amorphous In-Ga oxide (In:Ga = 1:2), O atom (bonded to 3 Ga at 1.84 to 1.91 Å), defect-free, quenched sample 5 / r2SCAN with semicore states (remark: such values missed their lab check; a learned potential made the glass) / ¹⁷O quadrupole coupling C_Q (eQV_zz/h): 6.22 MHz